Computed values

According to DFT-r2SCAN, Ga2RuO6 (space group C2/m) has a calculated density of 5.19 g cm⁻³, a formation energy ΔE_cp relative to the most competing phases of 270 meV atom⁻¹ and an E_coh per atom of 4.52 eV atom⁻¹.
At the r²SCAN+rVV10 level, Bi2 O6 Pt1 (space group C2/c, #15) shows a calculated density of 10.30 g cm⁻³, a formation energy ΔE_cp relative to the most competing phases of 78 meV atom⁻¹, an E_coh per atom of 4.13 eV atom⁻¹ and a D(E_F) of 0.37 per eV per atom.